Computed values

A Ga atom (bonded to 4 O; 3.96 Å from the defect) at interstitial H (charge -1; as a hydroxyl; nearest metals Ga at 2.5 Å, Ga at 2.6 Å, In at 2.8 Å, Ga at 2.8 Å and Ga at 3.6 Å) in amorphous In-Ga-Zn oxide (In:Ga:Zn = 1:4:1) was studied in r2SCAN (remark: not checked against measurements; a learned potential made the glass; metals trap two of the electrons, and in HSE06 such forms are almost never as stable as charge +1; without the cell's charged background, about 0.2 eV higher per unit of positive charge; with the core hole its sign may differ), where its initial-state Ga 1s core-level binding energy shift relative to the Ga average in the defect-free film equals -0.13 eV and its initial-state gallium 1s core-electron binding energy minus that of the same atom without the defect equals -0.06 eV.

Within r2SCAN, a Ga atom (bonded to 4 O; to 5 O without the defect; 2.46 Å from the defect) at an O vacancy holding one H (charge -1; as H on metal; the missing O was bonded to 2 Ga and 2 Zn; nearest metals Ga at 1.6 Å, Zn at 1.7 Å, Zn at 2.0 Å, Ga at 2.5 Å and Zn at 3.4 Å) in a-InGaZnO$_{4}$ cooled at a rate of 3 × 10¹² K/s (remark: not checked against measurements; a learned potential made the glass; it may ionize in a larger cell; metals trap two of the electrons, and in HSE06 such forms are almost never as stable as charge +1; without the cell's charged background, about 0.2 eV higher per unit of positive charge; with the core hole its sign may differ) is found to have an initial-state Ga 1s core-level binding energy shift relative to the Ga average in the defect-free film of 0.16 eV and an initial-state gallium 1s core-electron binding energy minus that of the same atom without the defect of 0.23 eV.

Within r2SCAN, a Ga atom (bonded to 4 O; 3.31 Å from the defect) at an O vacancy holding one H (charge -1; as H on metal; the missing O was bonded to 1 In and 2 Ga; nearest metals Ga at 1.5 Å, In at 1.6 Å, Ga at 2.3 Å, Ga at 3.3 Å and In at 3.4 Å) in amorphous In-Ga oxide (In:Ga = 1:2) (remark: not checked against measurements; a learned potential made the glass; metals trap two of the electrons, and in HSE06 such forms are almost never as stable as charge +1; without the cell's charged background, about 0.2 eV higher per unit of positive charge; with the core hole its sign may differ) is found to have an initial-state Ga 1s core-level binding energy shift relative to the Ga average in the defect-free film of -0.17 eV and an initial-state gallium 1s core-electron binding energy minus that of the same atom without the defect of 0.04 eV.

A Ga atom (bonded to 4 O; 3.57 Å from the defect) at an O vacancy holding one H (charge +1; as H on metal; the missing O was bonded to 1 Ga and 3 Zn; nearest metals Ga at 1.8 Å, Zn at 2.1 Å, Zn at 2.6 Å, Zn at 2.8 Å and Ga at 3.2 Å) in a-GaZnO (Ga:Zn = 1:5) was studied in r2SCAN (remark: not checked against measurements; a learned potential made the glass; without the cell's charged background, about 0.2 eV higher per unit of positive charge; with the core hole its sign may differ), where its initial-state Ga 1s core-level binding energy shift relative to the Ga average in the defect-free film equals 0.11 eV and its initial-state gallium 1s core-electron binding energy minus that of the same atom without the defect equals 0.01 eV.

Within r2SCAN, a Ga atom (bonded to 5 O; to 4 O without the defect; 3.41 Å from the defect) at an O vacancy (charge +2; the missing O was bonded to 3 Ga; nearest metals Ga at 1.8 Å, Ga at 2.1 Å, Ga at 2.4 Å, Ga at 2.8 Å and Ga at 3.3 Å) in Ga$_{2}$O$_{3}$ with an amorphous structure (remark: not checked against measurements; a learned potential made the glass; the structure isn't a minimum in HSE06; includes a lasting rearrangement of the glass; without the cell's charged background, about 0.2 eV higher per unit of positive charge; with the core hole its sign may differ) is found to have an initial-state Ga 1s core-level binding energy shift relative to the Ga average in the defect-free film of -0.24 eV and an initial-state gallium 1s core-electron binding energy minus that of the same atom without the defect of -0.30 eV.

A Ga atom (bonded to 4 O; 3.76 Å from the defect) at interstitial H (charge +1; as a hydroxyl; nearest metals Ga at 2.4 Å, Ga at 2.5 Å, Ga at 2.5 Å, Zn at 3.0 Å and Ga at 3.1 Å) in a-GaZnO (Ga:Zn = 5:1) was studied in r2SCAN (remark: not checked against measurements; a learned potential made the glass; without the cell's charged background, about 0.2 eV higher per unit of positive charge; with the core hole its sign may differ), where its initial-state Ga 1s core-level binding energy shift relative to the Ga average in the defect-free film equals 0.01 eV and its initial-state gallium 1s core-electron binding energy minus that of the same atom without the defect equals 0.05 eV.

A Ga atom (bonded to 4 O; 3.86 Å from the defect) at interstitial H (charge -1; as H on metal; nearest metals Ga at 1.6 Å, In at 2.1 Å, Ga at 3.0 Å, Ga at 3.0 Å and Ga at 3.3 Å) in a-InGaO (In:Ga = 1:5) was studied in r2SCAN (remark: not checked against measurements; a learned potential made the glass; usually not the lowest form at this charge; without the cell's charged background, about 0.2 eV higher per unit of positive charge; with the core hole its sign may differ), where its initial-state Ga 1s core-level binding energy shift relative to the Ga average in the defect-free film equals -0.03 eV and its initial-state gallium 1s core-electron binding energy minus that of the same atom without the defect equals -0.05 eV.

Within r2SCAN, a Ga atom (bonded to 4 O; to 5 O without the defect; 3.99 Å from the defect) at an O vacancy (charge +2; the missing O was bonded to 1 In and 2 Ga; nearest metals Ga at 1.9 Å, Ga at 2.3 Å, In at 2.5 Å, In at 3.0 Å and Ga at 3.2 Å) in amorphous In-Ga-Zn oxide (In:Ga:Zn = 2:3:1) (remark: not checked against measurements; a learned potential made the glass; without the cell's charged background, about 0.2 eV higher per unit of positive charge; with the core hole its sign may differ) is found to have an initial-state Ga 1s core-level binding energy shift relative to the Ga average in the defect-free film of 0.40 eV and an initial-state gallium 1s core-electron binding energy minus that of the same atom without the defect of 0.27 eV.

A Ga atom (bonded to 4 O; 3.04 Å from the defect) at an O vacancy holding one H (charge +1; as H on metal; the missing O was bonded to 1 In and 2 Ga; nearest metals Ga at 1.7 Å, In at 2.7 Å, Ga at 2.9 Å, Ga at 3.0 Å and Zn at 3.1 Å) in amorphous multicomponent oxide with In, Ga and Zn cations in a mole ratio of 1:2:1 was studied in r2SCAN (remark: not checked against measurements; a learned potential made the glass; without the cell's charged background, about 0.2 eV higher per unit of positive charge; with the core hole its sign may differ), where its initial-state Ga 1s core-level binding energy shift relative to the Ga average in the defect-free film equals 0.01 eV and its initial-state gallium 1s core-electron binding energy minus that of the same atom without the defect equals -0.12 eV.

A Ga atom (bonded to 6 O; 3.39 Å from the defect) at an O vacancy (charge +2; the missing O was bonded to 4 In; nearest metals In at 2.5 Å, In at 2.6 Å, In at 2.7 Å, In at 2.8 Å and Ga at 2.9 Å) in a-InGaO (In:Ga = 3:1) was studied in r2SCAN (remark: not checked against measurements; a learned potential made the glass; without the cell's charged background, about 0.2 eV higher per unit of positive charge; with the core hole its sign may differ), where its initial-state Ga 1s core-level binding energy shift relative to the Ga average in the defect-free film equals -0.09 eV and its initial-state gallium 1s core-electron binding energy minus that of the same atom without the defect equals 0.06 eV.

A Ga atom (bonded to 4 O; to 5 O without the defect; 2.28 Å from the defect) at an O vacancy holding two H (charge +2; as one H on metal and a hydroxyl; the missing O was bonded to 2 Ga and 2 Zn; nearest metals Zn at 1.5 Å, Ga at 1.9 Å, Zn at 2.2 Å, Ga at 2.3 Å and Ga at 3.3 Å) in amorphous In-Ga-Zn oxide (In:Ga:Zn = 1:3:2) was studied in r2SCAN (remark: not checked against measurements; a learned potential made the glass; without the cell's charged background, about 0.2 eV higher per unit of positive charge; with the core hole its sign may differ), where its initial-state Ga 1s core-level binding energy shift relative to the Ga average in the defect-free film equals 0.07 eV and its initial-state gallium 1s core-electron binding energy minus that of the same atom without the defect equals 0.06 eV.

A Ga atom (bonded to 4 O; 3.49 Å from the defect) at an O vacancy with one H 2.6 Å away (charge -1; as H on metal; the missing O was bonded to 3 Ga; the metals nearest to the vacant site are Ga at 1.4 Å, Ga at 1.6 Å, Ga at 2.2 Å, Ga at 3.4 Å and Zn at 3.4 Å) in a-GaZnO (Ga:Zn = 2:1) was studied in r2SCAN (remark: not checked against measurements; a learned potential made the glass; metals trap two of the electrons; without the cell's charged background, about 0.2 eV higher per unit of positive charge; with the core hole its sign may differ), where its initial-state Ga 1s core-level binding energy shift relative to the Ga average in the defect-free film equals -0.10 eV and its initial-state gallium 1s core-electron binding energy minus that of the same atom without the defect equals -0.31 eV.

A Ga atom (bonded to 5 O; 3.67 Å from the defect) at an O vacancy holding one H (charge -1; as H on metal; the missing O was bonded to 3 In and 1 Zn; nearest metals In at 1.6 Å, In at 2.0 Å, Zn at 2.1 Å, In at 2.7 Å and In at 3.4 Å) in amorphous multicomponent oxide with In, Ga and Zn cations in a mole ratio of 5:1:3 was studied in r2SCAN (remark: not checked against measurements; a learned potential made the glass; it may ionize in a larger cell; metals trap two of the electrons, and in HSE06 such forms are almost never as stable as charge +1; without the cell's charged background, about 0.2 eV higher per unit of positive charge; with the core hole its sign may differ), where its initial-state Ga 1s core-level binding energy shift relative to the Ga average in the defect-free film equals 0.17 eV and its initial-state gallium 1s core-electron binding energy minus that of the same atom without the defect equals -0.04 eV.

A Ga atom (bonded to 4 O; 3.43 Å from the defect) at an O vacancy (charge +2; the missing O was bonded to 1 Ga and 2 Zn; nearest metals Zn at 2.3 Å, Zn at 2.6 Å, Ga at 2.9 Å, Zn at 3.1 Å and Zn at 3.1 Å) in a-GaZnO (Ga:Zn = 1:2) was studied in r2SCAN (remark: not checked against measurements; a learned potential made the glass; without the cell's charged background, about 0.2 eV higher per unit of positive charge; with the core hole its sign may differ), where its initial-state Ga 1s core-level binding energy shift relative to the Ga average in the defect-free film equals -0.05 eV and its initial-state gallium 1s core-electron binding energy minus that of the same atom without the defect equals 0.04 eV.

A Ga atom (with a share of the trapped electrons; neighbours O at 1.86, 1.87 and 1.88 Å; nearest metal Zn at 2.58 Å; 1.71 Å from the defect) at an O vacancy with one H 2.9 Å away (charge -1; as H on metal; the missing O was bonded to 1 Ga and 3 Zn; the metals nearest to the vacant site are Zn at 1.7 Å, Ga at 1.7 Å, Zn at 1.7 Å, Zn at 2.6 Å and Zn at 2.9 Å) in amorphous multicomponent oxide with In, Ga and Zn cations in a mole ratio of 1:3:6 was studied in r2SCAN (remark: not checked against measurements; a learned potential made the glass; metals trap two of the electrons, and in HSE06 such forms are almost never as stable as charge +1; without the cell's charged background, about 0.2 eV higher per unit of positive charge; with the core hole its sign may differ), where its initial-state Ga 1s core-level binding energy shift relative to the Ga average in the defect-free film equals -0.15 eV and its initial-state gallium 1s core-electron binding energy minus that of the same atom without the defect equals 0.04 eV.

A Ga atom (bonded to 4 O; 3.36 Å from the defect) at interstitial H (charge -1; as H on metal; nearest metals Ga at 1.6 Å, Ga at 1.9 Å, Zn at 3.1 Å, In at 3.1 Å and Ga at 3.4 Å) in amorphous In-Ga-Zn oxide (In:Ga:Zn = 2:1:2) was studied in r2SCAN (remark: not checked against measurements; a learned potential made the glass; usually not the lowest form at this charge; includes a lasting rearrangement of the glass; without the cell's charged background, about 0.2 eV higher per unit of positive charge; with the core hole its sign may differ), where its initial-state Ga 1s core-level binding energy shift relative to the Ga average in the defect-free film equals -0.19 eV and its initial-state gallium 1s core-electron binding energy minus that of the same atom without the defect equals 0.09 eV.

Within r2SCAN, a Ga atom (bonded to 5 O; 3.91 Å from the defect) at an O vacancy holding two H (charge +2; as one H on metal and a hydroxyl; the missing O was bonded to 2 In and 2 Ga; nearest metals Ga at 1.7 Å, In at 2.3 Å, In at 2.4 Å, Ga at 2.6 Å and In at 3.5 Å) in amorphous multicomponent oxide with In, Ga and Zn cations in a mole ratio of 3:2:1 (remark: not checked against measurements; a learned potential made the glass; without the cell's charged background, about 0.2 eV higher per unit of positive charge; with the core hole its sign may differ) is found to have an initial-state Ga 1s core-level binding energy shift relative to the Ga average in the defect-free film of 0.06 eV and an initial-state gallium 1s core-electron binding energy minus that of the same atom without the defect of 0.15 eV.

A Ga atom (bonded to 4 O; 3.06 Å from the defect) at interstitial H (charge +1; as a hydroxyl; nearest metals In at 2.6 Å, Zn at 2.7 Å, In at 2.8 Å, In at 2.8 Å and Ga at 2.9 Å) in amorphous In-Ga-Zn oxide (In:Ga:Zn = 5:1:6) was studied in r2SCAN (remark: not checked against measurements; a learned potential made the glass; without the cell's charged background, about 0.2 eV higher per unit of positive charge; with the core hole its sign may differ), where its initial-state Ga 1s core-level binding energy shift relative to the Ga average in the defect-free film equals 0.43 eV and its initial-state gallium 1s core-electron binding energy minus that of the same atom without the defect equals 0.06 eV.

Within r2SCAN, a Ga atom (bonded to 4 O; 2.62 Å from the defect) at interstitial H (charge -1; as a hydroxyl; nearest metals Zn at 2.5 Å, Ga at 2.6 Å, Ga at 2.6 Å, Zn at 2.7 Å and Zn at 2.9 Å) in amorphous Ga-Zn oxide (Ga:Zn = 1:1) (remark: not checked against measurements; a learned potential made the glass; metals trap two of the electrons; without the cell's charged background, about 0.2 eV higher per unit of positive charge; with the core hole its sign may differ) is found to have an initial-state Ga 1s core-level binding energy shift relative to the Ga average in the defect-free film of 0.05 eV and an initial-state gallium 1s core-electron binding energy minus that of the same atom without the defect of 0.02 eV.